{"formula": "CaGd2Te4", "sg": "C2/m", "case": "temperature: 300", "xc": "Boltzmann equation in r²SCAN+rVV10", "remark": "without scattering by spins", "direction-averaged lattice thermal conductivity κL at 300 K from dispersion-corrected r2SCAN [W/m·K]": 2.91, "smallest eigenvalue of the κL tensor at 300 K (r2SCAN-BTE) [W/m·K]": 1.92, "highest-to-lowest directional ratio of lattice thermal conductivity κl at 300 K obtained by solving the BTE with r2SCAN force constants": 2.14}
{"formula": "SrMgIn3", "sg": "I-4m2", "xc": "anisotropic Eliashberg theory in r²SCAN", "superconducting transition temperature from anisotropic Eliashberg theory in r2SCAN, including any correction for spin-orbit coupling [K]": 0.0}
{"formula": "RbTlCl4", "sg": "I41/a", "case": "temperature: 300", "xc": "Boltzmann equation in r²SCAN+rVV10", "mean relative phonon linewidth at 300 K (dispersion-corrected r2SCAN) [%]": 10.4}
{"formula": "InSeBr", "sg": "P21/c", "xc": "r²SCAN+rVV10", "magnetization M [μ_B/atom]": 0.0}
{"formula": "Sr3Ge4O12", "sg": "Im-3m", "case": "start: PBEsol", "xc": "G₀W₀@PBEsol", "quasiparticle renormalization factor Z at EF from G₀W₀ on top of PBEsol": 0.488, "Fermi-level band narrowing in one-shot GW starting from PBEsol [%]": 9, "occupied band width W_occ (G0W0 starting from PBEsol) [eV]": 11.83}
{"formula": "ZnBeSe2", "sg": "I-42d", "xc": "r²SCAN+rVV10", "enthalpy of formation [eV per atom]": -0.9}
{"formula": "YTiSbO6", "sg": "P312", "xc": "r²SCAN", "lattice contribution to the thermal conductivity along a at 300 K (Boltzmann transport, r2SCAN functional) [W/m·K]": 9.42, "lattice thermal cond. κ_latt ∥ b (T = 300 K, r2SCAN, Boltzmann eq.) [W/m·K]": 9.42, "κph ∥ c (300 K, BTE, r2SCAN) [W/m·K]": 7.43, "κ-weighted median phonon MFP (r2SCAN, BTE, 300 K) [nm]": 41.3, "Tr(κL)/3 of the isotopically pure material at 300 K (BTE, r2SCAN functional) [W/m·K]": 8.78, "τ_4ph⁻¹/τ_tot⁻¹ for heat-carrying modes (r2SCAN-BTE, T = 300 K) [%]": 3.0}
{"formula": "zincblende AlP", "sg": "F-43m", "xc": "Boltzmann equation in r²SCAN", "fraction of the phonon thermal conductivity carried by interband tunneling at 300 K (r2SCAN BTE) [%]": 0.43, "highest-to-lowest directional ratio of lattice thermal conductivity κl at 300 K obtained by solving the BTE with r2SCAN force constants": 1.00, "smallest eigenvalue of the κL tensor at 300 K (r2SCAN-BTE) [W/m·K]": 106.60, "r2SCAN BTE mode-averaged phonon linewidth normalized by frequency at 300 K [%]": 0.28, "directionally averaged lattice thermal conductivity κL at 300 K from the r2SCAN phonon BTE [W/m·K]": 106.60, "isotropically averaged lattice contribution to the thermal conductivity for a crystallite size of 20 nm at 300 K (DFT, r2SCAN) [W/m·K]": 14.29, "experiment": "thermal conductivity 92 W/(m K) (sphalerite, 300 K)"}
{"formula": "chalcopyrite AgAlTe2", "xc": "PBEsol, with HSE06's band energies", "μ(m*_DOS/m0)^(3/2) for electrons [cm²/Vs]": 65, "hole mobility weighted by the density-of-states effective mass to the power 3/2 [cm²/Vs]": 77, "ab-plane hole mobility μh for tetragonal, trigonal or hexagonal symmetry [cm²/Vs]": 150, "electron mobility μn parallel to c (tetragonal, trigonal or hexagonal symmetry) [cm²/Vs]": 1300, "ambipolar carrier mobility [cm²/Vs]": 328.1}
{"formula": "Sc2CoIn8", "sg": "P4/mmm", "xc": "r²SCAN", "enthalpy of formation [eV per atom]": -0.3}
{"formula": "In5Se8", "sg": "P-42m", "case": "(001) slab", "xc": "r²SCAN+rVV10", "surface formation energy [J/m²]": 0.1}
{"formula": "NaSbTeO6", "sg": "P-31c", "xc": "Boltzmann equation in r²SCAN", "fraction of the phonon thermal conductivity carried by interband tunneling at 300 K (r2SCAN BTE) [%]": 1.83, "highest-to-lowest directional ratio of lattice thermal conductivity κl at 300 K obtained by solving the BTE with r2SCAN force constants": 9.45, "smallest eigenvalue of the κL tensor at 300 K (r2SCAN-BTE) [W/m·K]": 1.88, "mode-averaged phonon linewidth normalized by frequency at 300 K with the r2SCAN meta-GGA [%]": 1.3, "isotropic average of the lattice thermal conductivity at 300 K at the r2SCAN level [W/m·K]": 12.46}